DFT results

crystal, space group, case, method, result
Ta3Re, P4/mmm, spin-orbit: if heavy, "the Boltzmann equation for a metal (r²SCAN, scaled by Ziman's formula, with PBEsol's spin-orbit correction)", phonon-limited resistivity at 77 K by Ziman's formula 1.32 μΩ cm
Sr2TaO4, I4/mmm, -, r2SCAN, density 6.84 g/cm³; energy above competing phases 88 meV/atom; cohesive energy 6.32 eV/atom; states at Fermi level 0.26 per eV per atom
AlSiCN, Pmn21, -, HSE06, calculated band gap 4.02 eV
Al2SeS2, P3m1, temperature: 300, r²SCAN+rVV10, lattice thermal conductivity in its best direction at 300 K by the Boltzmann equation in r2SCAN 9.41 W/(m K); mean lattice thermal conductivity with one isotope of each element at 300 K by the Boltzmann equation in r2SCAN 7.09 W/(m K); share of the heat-carrying phonons' scattering that is by four-phonon collisions at 300 K by the Boltzmann equation in r2SCAN 6.5 %; free path beyond which half of the heat is carried at 300 K by the Boltzmann equation in r2SCAN 26.5 nm; lattice thermal conductivity along a at 300 K by the Boltzmann equation in r2SCAN 9.41 W/(m K); lattice thermal conductivity along b at 300 K by the Boltzmann equation in r2SCAN 9.41 W/(m K)
ScSeS, P-1, -, HSE06, calculated band gap 1.94 eV
Cu4MgZnGe2O8, P2/m, -, PBEsol, magnetic moment 0.00 μB per atom
Hf6PtPb, Pm-3, -, r2SCAN, volume 20.8 Å³ per atom
SrO2, C2/c, -, rev-vdW-DF2, magnetic moment 0.00 μB per atom
LiRh2As, Fm-3m, -, r2SCAN, phonon-limited resistivity at 300 K 16.8 μΩ cm
BiSb2Te3, P-3m1, -, r²SCAN+rVV10, formation energy -0.16 eV per atom
BeSiO3, Aem2, -, HSEsol, formation energy -2.96 eV per atom
SrCu2Sn2Te4, Cm, (110) slab, r²SCAN+rVV10, surface energy 0.37 J/m²
(S12)(CO2), R-3m, -, HSE06+D3, calculated least direct gap 3.59 eV; density 1.94 g/cm³; energy above competing phases 26 meV/atom
orthorhombic TlF, Pbcm, -, HSE06, "complexity factor of the holes in HSE06 14.5; hole mass in HSE06, in the lightest direction 1.42 mₑ; hole mass in HSE06, in the heaviest direction 4.46 mₑ; least vertical distance from the holes' band to the next, near its edge, in HSE06 0.00 eV; assured complexity factor of the holes in HSE06 14.5; assured density-of-states mass of the holes in HSE06 11.77 mₑ"
PaTcGe, Pnma, -, r2SCAN, "spin polarisation of the current, negative for the minority spin 0.00 %; lowest plasma frequency of any direction 1.23 eV; highest plasma frequency of any direction 2.26 eV; resistivity times mean free path 32.1 10⁻¹⁶ Ω m²; resistivity times mean free path, along the best axis 19.4 10⁻¹⁶ Ω m²; resistivity times mean free path, along the worst axis 54.4 10⁻¹⁶ Ω m²"
Ga3AlAs4, I-42m, (001) surface, r2SCAN, surface energy 0.96 J/m²